Computed values

| crystal | symmetry | functional | result |
|---|---|---|---|
| Tl2Co3ScF12 | C2/m | r2SCAN+U | Co–F nearest-neighbor distance 1.96 Å; Sc–F nearest-neighbor distance 2.01 Å; Tl–F nearest-neighbor distance 2.76 Å |
| Li2SrSnSe4 | I-42m | r2SCAN+rVV10 | Sn–Se nearest-neighbor distance 2.52 Å; Li–Se nearest-neighbor distance 2.59 Å; Sr–Se nearest-neighbor distance 3.23 Å |
| monoclinic Co7 Ga3 | No. 12 | r²SCAN | Co–Ga nearest-neighbor distance 2.42 Å; shortest Co–Co bond length 2.43 Å |
| rhombohedral Bi7 In12 Mg1 | No. 148 | r2SCAN+rVV10 | shortest In–In bond length 3.08 Å; Mg–Bi nearest-neighbor distance 3.14 Å; In–Bi nearest-neighbor distance 3.15 Å |